Computed values

Calculations on an O vacancy (charge +2; 1.8 Å into the amorphous ZrO2 from the interface; nearest its centre are O at 2.0 Å, O at 2.2 Å and O at 2.3 Å) in a stack of a-ZrO<sub>2</sub> on a-Al<sub>2</sub>O<sub>3</sub> with PBEsol on HSE06 geometries (remark: atoms' shifts narrowly missed their lab check; one small model of the interface; includes a wider rearrangement of the stack) yield a defect-induced initial-state Zr 3d core-level shift for one atom 2.5 Å from the defect center of 0.41 eV, a defect-induced initial-state O 1s core-level shift for one atom 2.6 Å from the defect center of 0.58 eV, a defect-induced initial-state Zr 3d core-level shift for one atom 3.0 Å from the defect center of 0.20 eV, a defect-induced initial-state O 1s core-level shift for one atom 3.0 Å from the defect center of 0.69 eV, an initial-state O 1s core-level shift (CLS) in binding energy due to the defect for a single atom at 3.1 Å from its centre (lower in value of 2 inequivalent sites there) of 0.22 eV and an initial-state O 1s core-electron binding energy shift (ΔCEBE) induced by the defect on one atom lying 3.1 Å from its centre, the higher in value of 2 classes at that radius of 0.28 eV.

With r2SCAN+rVV10, we obtain for a surface N atom (bonded to 5 Ti, and to W of the adsorbate; level with the adsorbate-free surface's top heavy atom) beside intact adsorbed WOCl4 on clean TiN(100) slab (surface coverage 0.86 nm⁻²) a shortest N-Ti bond distance of 2.05 Å, a length of the longest nitrogen–titanium bond of 2.18 Å and a N–W bond length to the adsorbate of 2.14 Å.

With PBEsol ΔSCF on r2SCAN geometries, we obtain for a defect pair of C on the Si site and a F-on-C substitution in 4H-silicon carbide (P6<sub>3</sub>mc, #186) (4H polytype, charge -1, on the C site with 4 Si at 1.88 to 1.90 Å and the Si site with 4 C at 1.89 to 1.90 Å, atom: C with 3 C at 1.61 to 1.62 Å, part of the defect) (remark: such values missed their lab check) a ΔE<sub>B</sub>(C 1s) relative to the perfect-crystal C site average of 0.82 eV.

Calculations on the band of the Hf-N stretch of N bonded to two C, Ge and Hf (mixed with the skeletal bend at N bonded to two C, Ge and Hf; skeletal bend at Ge bonded to three Ge and N; one mode per cell) at the reacting site after the step Hf(NMe2)4 → Hf(NMe2)3* + NMe2* on p(2×2) buckled-dimer reconstruction of clean Ge(100) (1.3 nm² supercell) with PBEsol (remark: not checked against measurements; another conformer than in r2SCAN+rVV10; the product may have lower forms) yield an IR intensity per cell from the dynamic dipole normal to the surface of 2.7 km/mol.

Calculations on HfBr<sub>2</sub>_ad + H_ad → HfBr_ad + HBr_ad on HfSi(210) (Si-terminated, b < c < a) with optB88-vdW//rev-vdW-DF2 (remark: this method puts whole depositions too far uphill) yield a reaction energy with each species adsorbed separately of 2.52 eV.

Calculations on a defect pair of a N-on-O substitution and a Si-on-Hf substitution in HZO (Pc, #7) (polar orthorhombic phase, Hf and Zr in alternate (001) planes, charge +2, at a 4-fold site of O, C1 symmetry, local vibrational mode: the 4th highest of 4) with r²SCAN yield a mode kinetic energy fraction on O at 1.66 Å from the defect's Si of 0.29, a mode kinetic energy fraction on O at 1.64 Å from the defect's Si of 0.28, a mode kinetic energy fraction on O at 1.65 Å from the defect's Si of 0.17, a kinetic energy distribution (KED) fraction for the Si atom in the defect of 0.15 and a kinetic energy distribution (KED) fraction for the N atom in the defect of 0.03.

Calculations on the reaction OH* + N2H4 → NHNH2* + H2O (surface group's replacement) on OH-terminated anatase TiO<sub>2</sub>(001) with 4.7 terminal OH groups per nm² (surface cell area 1.28 nm²) with transition-state theory on HSE06-D3(BJ)//r2SCAN+rVV10 (remark: not checked against measurements; a barrierless path may exist; the products lie above the transition state) yield a log10 of the number of barrier crossings per second per free site from the gas at 1 Torr, 100 °C of 1.6, a log10 of the number of barrier crossings per second per free site from the gas at 1 Torr, 200 °C of 1.3, a log10 of the number of barrier crossings per second per free site from the gas at 1 Torr, 300 °C of 1.1, a log10 of the number of barrier crossings per second per free site from the gas at 1 Torr, 400 °C of 1.0, a log10 of the rate constant in s⁻¹ from the adsorbed state at 100 °C of 4.7 and a log10 of the rate constant in s⁻¹ from the adsorbed state at 200 °C of 6.4.

With RPBE on r2SCAN+rVV10 geometries, we obtain for an MFM capacitor of P4mm-phase PbTiO<sub>3</sub> (001) with its O-terminated IrO<sub>2</sub>(110) top and bottom electrodes shorted (11 cation planes thick, ending in TiO2, rutile IrO2 strained to fit the film, abrupt single-domain model) (remark: not checked against measurements; an electrode reconstructed; a band edge is near the Fermi level in r2SCAN+rVV10, so carriers may spill into the film) a through-thickness electric field in the film (positive along P, negative against it) of -2.2 MV/cm.

With r2SCAN with half a core hole, we obtain for an O atom (neighbours Ga at 1.84 Å (which has 5 O), Ga at 1.85 Å (5 O), In at 2.17 Å (6 O)) in amorphous In-Ga-O with In:Ga = 1:2 (no defects, quench #6, broadening = 1 eV, energy calibrated to expt. ZnO peak) (remark: not checked against measurements; a learned potential made the glass) an O K-edge XANES peak height (absolute cross section, peak 1 of 3) of 0.86 Mb, a σ<sub>abs</sub> at O K-edge peak 2 of 3 of 0.99 Mb and a σ<sub>abs</sub> at the 3rd of 3 O K-edge peaks of 1.03 Mb.

With r2SCAN+rVV10, we obtain for a shorted capacitor of polar (Pca21) Hf0.5Zr0.5O2 (001) between N-ended TiN(111) electrodes (8 cation planes thick, ordered alloy, rock-salt TiN strained to fit the film, abrupt single-domain model, polarization counted from cubic fluorite, with 1 O removed for each outermost cation at its top interface, polarized away from the top interface, at the interface that the polarization points away from) (remark: not checked against measurements) an areal density of contacts between zirconium in the film and titanium in the electrode of 13.9 per nm², a shortest distance from a film zirconium atom to an electrode titanium atom of 3.05 Å, an average Zr–Ti contact length (Zr in the film, Ti in the electrode) of 3.47 Å, an areal density of contacts between hafnium in the film and titanium in the electrode of 13.9 per nm², a shortest distance from a film hafnium atom to an electrode titanium atom of 3.05 Å and an average Hf–Ti contact length (Hf in the film, Ti in the electrode) of 3.47 Å.

Calculations on SiC(CH<sub>3</sub>)(NCH<sub>3</sub>)<sub>2</sub> on (010)-oriented NiSi with a mixed Ni/Si terminating layer (crystal axes chosen so that b < a < c) with rev-vdW-DF2 (remark: the surface itself rearranges; a pose that displaces a surface atom is lower) yield a minimum adsorbate–surface N–Si distance of 1.75 Å, a minimum adsorbate–surface N–Ni distance of 2.12 Å, a minimum adsorbate–surface Si–Ni distance of 2.24 Å, a minimum Si(ads)-Si(surf) bond distance of 2.35 Å, a d<sub>max</sub>(C-N) within the adsorbate of 1.52 Å and a d(C–C) in the adsorbate of 1.53 Å.

Calculations on the gas-phase reaction Ir(hfac)(CO)<sub>2</sub> + SiH<sub>2</sub>Cl<sub>2</sub> → Ir(SiH<sub>2</sub>Cl)(hfac)Cl(CO)<sub>2</sub> (hfac: hexafluoroacetylacetonate) with r2SCAN-D4//ωB97X-D3(BJ) (remark: the same calculation in ωB97M-V missed its lab check on activation energies) yield a 298 K activation enthalpy for the singlet channel measured from the separated-reactant asymptote of 77.5 kJ mol⁻¹.

Calculations on an interstitial Mn atom in rhombohedral antimony telluride with r2SCAN+rVV10 yield a Q<sub>Bader</sub>(Mn), q = +2 of 0.98 e.

With PBE0-D3(BJ)/SMD//B3LYP-D4, we obtain for the oxidation of the Zn–Te bond in the ZnTe cluster model Zn(OH)(H<sub>2</sub>O)<sub>2</sub>-TeH by H<sub>2</sub>O<sub>2</sub> in aqueous solution (3 more waters included explicitly, 1 mol dm⁻³ etchant, oxidation proceeds stepwise) (remark: this method missed its lab check; the change with temperature is unreliable; the metal has fewer neighbors than in many solids, so may react far more easily than its film; the metal may hold too few waters; ωB97M-V's barriers on metals are below measured ones) a log10 k (Eyring, per bond, k in s⁻¹, 80 °C, 1 M etchant) of 0.1.

With PBEsol on HSE06 geometries, we obtain for a defect pair of a Mg-on-Si substitution and an interstitial K atom in α-quartz silica (spin-1/2 center with charge 0 and roughly C1 symmetry) (remark: HSE06, which gave the structure, may spread the hole too far) a total spin population on the K atoms of 0.01 electrons, a total spin population on the Mg atoms of -0.01 electrons, a total spin population on the O atoms of 0.99 electrons and a total spin population on the Si atoms of 0.01 electrons.

Calculations on an F atom (in F5W; bonded to W; F-W 1.87 Å) of the adsorbed product of the step O-H* + WF6 → O-WF5* + HF on GaAs(110) with one OH on each surface Ga atom and one H on each surface As atom (surface coverage 0.74 nm⁻²) with r2SCAN ΔSCF on r2SCAN+rVV10 geometries (remark: its lab check passed, but had no case like this; the surface is metastable, as it has a lower form; the product may have lower forms; less sure, as electrons probably drifted into a level that the hole pulls down) yield a BE(F 1s) relative to E<sub>vac</sub> of the surface prior to adsorption (single-line experimental calibration) of 689.71 eV.

Calculations on interstitial H (charge 0; as H on metal; nearest metals Zn at 1.7 Å, Zn at 1.7 Å, Ga at 2.5 Å, Zn at 2.9 Å and In at 3.4 Å) in amorphous 1:3:6 indium-gallium-zinc oxide with HSE06 (remark: not checked against measurements; a learned potential made the glass; the structure isn't a minimum in HSE06) yield an energy relative to the mean of the two neighbouring charge states, positive if this form is never stable, counting only the hydride at -1 of 2.23 eV.

With HSE06, we obtain for a near-interfacial C_i defect in the Al<sub>2</sub>O<sub>3</sub>-on-4H-SiC(0001) structure (interface 2, 4H-SiC(000-1) (C face) against a-Al<sub>2</sub>O<sub>3</sub>, site 0.5 Å into the Al<sub>2</sub>O<sub>3</sub>, nearest neighbours 1 C + 3 Si for charge +2 and 2 Al + 1 C + 1 Si for charge -4) (remark: one site in one model; includes a wider rearrangement of the stack; its depth differs with its charge; this method missed its lab check) a thermodynamic transition level ε(+2/0) relative to the 4H-SiC valence band maximum of 0.89 eV, an E<sub>C</sub> − ε(+2/0) of 4H-SiC of 2.24 eV, a +2/0 trap level above the valence band edge of amorphous Al<sub>2</sub>O<sub>3</sub> of 3.30 eV and a separation between the amorphous Al<sub>2</sub>O<sub>3</sub> conduction-band edge and the +2/0 trap level, E<sub>C</sub> − E<sub>t</sub> of 2.14 eV.

Calculations on AlSb (F-43m) with Si on 6.25% of the Sb sites (1.1×10²¹ cm⁻³) (periodic array of neutral dopants, at the undoped r2SCAN+rVV10 lattice, no spin-orbit coupling) with HSE06 on r2SCAN geometries (remark: not checked against measurements) yield a doping-induced valence band edge shift (aligned at the host cores) of 0.131 eV, a VBM spectral weight of 99 %, a Si contribution to the valence band maximum of 3.6 %, an E<sub>C</sub>(doped) − E<sub>C</sub>(undoped) with the host cores aligned of 0.062 eV, a Bloch spectral weight of the CB edge of 99 % and a proportion of the CBM wavefunction residing on Si of 1.4 %.

With r²SCAN, we obtain for an In atom (bonded to 5 O; 2.91 Å from the defect) at interstitial H (charge -1; as a hydroxyl; nearest metals Ga at 2.5 Å, Ga at 2.5 Å, Ga at 2.7 Å, Ga at 2.9 Å and Zn at 2.9 Å) in amorphous 1:4:1 indium-gallium-zinc oxide (remark: such values missed their lab check, which had only other elements; a learned potential made the glass; metals trap two of the electrons, and in HSE06 such forms are almost never as stable as charge +1; includes a lasting rearrangement of the glass) a ¹¹⁵In quadrupole coupling C_Q (eQV_zz/h) of -239 MHz and a quadrupolar asymmetry parameter η<sub>Q</sub> of 0.32.

Calculations on the etch reaction MnCl2(s) + CF3COOH(g) → MnCl(CF3COO)(g) + HCl(g) of MnCl<sub>2</sub> bulk (R-3m) with RPBE//r2SCAN+rVV10 (remark: only r2SCAN+rVV10 has a lab check's verdict) yield an overall reaction energy per atom removed of 1.19 eV.

With r2SCAN molecular dynamics, we obtain for one impact of a neutral 25 eV Cl atom on Br/Si(100)-(2×1) (two Br per dimer, one on each atom) (impinging along the normal, aimed 0.1 Å from the highest Si, with the line 0.77 Å from an Br atom 2.1 Å over the top and 0.10 Å from an Si atom in the top level, surface at 0 K, depths below the host's highest atom (above it negative)) (remark: one trajectory, not a mean) a total kinetic energy of the slab atoms after 0.8 fs of 0.00 eV, a total kinetic energy of the slab atoms after 6.1 fs of 0.00 eV, a total kinetic energy of the slab atoms after 11.5 fs of 0.00 eV, a total kinetic energy of the slab atoms after 16.9 fs of 0.01 eV, a total kinetic energy of the slab atoms after 22.9 fs of 1.20 eV and a total kinetic energy of the slab atoms after 25.2 fs of 4.09 eV.

With rev-vdW-DF2, we obtain for the reaction Si3H8* → SiH3SiHSiH3* + H* on Co/Si-terminated CoSi(100) precovered with 3.4 CO per nm² (1.17 nm² cell) (remark: this method missed its lab check on clean surfaces' barriers; it may split as it lands; the barrier may be too low, as DFT didn't follow the whole path) a barrier height from the adsorbed reactant to the transition state of 0.14 eV.

Calculations on an O atom (neighbours Ga at 1.88 Å (which has 5 O), Ga at 1.97 Å (5 O), In at 2.14 Å (6 O), In at 2.26 Å (6 O)) in amorphous 2:3:1 indium-gallium-zinc oxide (no defects, quench #3, broadening = 1 eV, energy calibrated to expt. ZnO peak) with r2SCAN with half a core hole (remark: such values missed their lab check; a learned potential made the glass) yield an O K-edge absorption threshold (taken at a cross-section of 0.25 Mb) of 532.53 eV, a center of gravity of the O K-edge absorption from 528 to 548 eV of 539.48 eV, an O K-edge NEXAFS peak position (1st of 4) of 534.9 eV, an energy position of oxygen K-edge XANES peak 2 of 4 of 537.9 eV, an O K-edge XAS peak energy E<sub>peak</sub> (3rd of 4) of 541.9 eV and an energy of the 4th of 4 peaks in the oxygen K-edge X-ray absorption spectrum of 547.4 eV.

With PBEsol, we obtain for the band of the antisymmetric C-H stretch of CH2 bonded to C and Ir (one mode per cell) at the reacting site after the step Ru(EtCp)2 → C14H17Ru* + H* (Ru(EtCp)2 dissociates at a C-H bond of an ethyl's CH3) on Ir(111), with a quarter layer of O in fcc hollows (2×2) (1.0 nm² supercell) (remark: such values missed their lab check in r2SCAN+rVV10; the product may have lower forms) a wave number (harmonic) of 2998 cm^-1.

Calculations on gaseous SnHBr2 (name: dibromohydridotin) with binary-encounter-Bethe (BEB) theory on G0W0 levels//ωB97X-D3(BJ) (remark: this method missed its lab check) yield a maximum total EI cross section of 13.4 Å².

Calculations on the gas-phase protolysis Sb(N(CH<sub>3</sub>)<sub>2</sub>)3 + N<sub>2</sub>H<sub>4</sub> → Sb(N(CH<sub>3</sub>)<sub>2</sub>)2(NH<sub>2</sub>NH) + HN(CH<sub>3</sub>)<sub>2</sub> with ωB97M-V//ωB97X-D3(BJ) yield a H(products) − H(reactants) at 298 K of 0.4 kJ mol⁻¹, a Gibbs free energy of the products relative to the reactants at 100 °C and 1 bar of -6.0 kJ mol⁻¹, a Gibbs free energy of the products relative to the reactants at 200 °C and 1 bar of -7.7 kJ mol⁻¹, a Gibbs free energy of the products relative to the reactants at 300 °C and 1 bar of -9.4 kJ mol⁻¹ and a Gibbs free energy of the products relative to the reactants at 400 °C and 1 bar of -11.2 kJ mol⁻¹.

Calculations on an interstitial Zn atom in beta-silicon nitride (charge-neutral) with PBEsol (remark: rough, as an atom is too loosely held to be harmonic) yield an on-site IFC of Zn (softest axis) of 0.6 eV/Å², an on-site force constant of Zn along the intermediate principal axis of 6.7 eV/Å² and a maximum principal value of the onsite force-constant tensor Φ<sub>ii</sub> of the zinc atom of 6.7 eV/Å².

With r²SCAN, we obtain for an In atom (bonded to 5 O; 3.69 Å from the defect) at two interstitial H from a split H2 (charge 0; as one H on metal and a hydroxyl; the metals nearest to either H are Zn at 1.7 Å, Zn at 1.7 Å, Zn at 2.3 Å, Ga at 2.4 Å and Ga at 2.6 Å) in low-density amorphous structure of InGaZnO<sub>4</sub> at 5.53 grams per cubic centimetre (remark: such values missed their lab check, which had only other elements; a learned potential made the glass) a ¹¹⁵In quadrupole coupling C_Q (eQV_zz/h) of 160 MHz and a quadrupolar asymmetry parameter η<sub>Q</sub> of 0.87.

Calculations on substitutional zinc (Zn_Hf) near the interface in an amorphous HfO<sub>2</sub>-on-InGa<sub>3</sub>Zn<sub>2</sub>O<sub>8</sub> stack, both layers amorphous (d = 5.6 Å from interface 2 into a-HfO<sub>2</sub>, local coordination 7 × O) with HISS (remark: one site in one model; a metastable level in HSE06; the glass itself may hold the carrier; includes a wider rearrangement of the stack; involves a charge at which the stack's own anions bond to each other; not converged with the cell's size; the same calculation in HSE06 missed its lab check) yield a +1/0 trap level above the valence band edge of amorphous InGa<sub>3</sub>Zn<sub>2</sub>O<sub>8</sub> of 0.81 eV.

Calculations on the ligand transfer F* + Zn(CH3)2 → CH3* + ZnF(CH3), which hands CH3 to a top La atom (originally bonded to 9 F) on LaF<sub>3</sub> (0001) (surface unit cell of 1.33 nm²) with RPBE//r2SCAN+rVV10 (remark: r2SCAN+rVV10 missed its lab check on barriers; a lower path may exist; the ligand ends on another atom) yield an overall barrier including desorption (largest rise from any state to a later one) of 2.01 eV.

Calculations on Be_In at the P core of the perfect 60° dislocation in indium phosphide (F-43m, #216) (Burgers vector 1/2⟨110⟩, line along ⟨110⟩, glide plane (111), core structure: glide set, with a 5/7 ring and a single period, one defect per 16.7 Å of line) with r²SCAN (remark: this method missed its lab check in Si; includes the potential of a charged line, which depends on the cell) yield a defect–dislocation interaction energy, attraction counted as positive, Fermi energy 0.53 eV above the valence band edge of 0.71 eV and a defect–dislocation interaction energy, attraction counted as positive, Fermi energy 0.89 eV above the valence band edge of 0.21 eV.